DFT results

[r2SCAN] Mn5Ga2Si (I4/mmm, #139), (1 1 4) face: workfunction = 4.45 eV
[r2SCAN+rVV10] TlBi2 (P6/mmm), (30-31) surface: workfunction = 3.87 eV
[r2SCAN] TiCuGe (Pnma, #62), (0 1 3) face: workfunction = 4.34 eV
[r2SCAN] Co4Si (P-1, #2), (0 1 -1) face: workfunction = 4.41 eV
[r2SCAN] Lu5Pd4Zr10N20 (C2/m, #12), (1 3 -1) face: workfunction = 4.09 eV
[r2SCAN] Ti5Ta2Si2N10 (P-3m1), (0001) surface: workfunction = 5.08 eV
[r2SCAN+rVV10] Ca5Pb6Bi4Te18 (C2/m, #12), (0 0 1) face: workfunction = 5.96 eV
[r2SCAN+rVV10] Sc6GeS3 (P21/m, #11), (3 0 -1) face: workfunction = 3.26 eV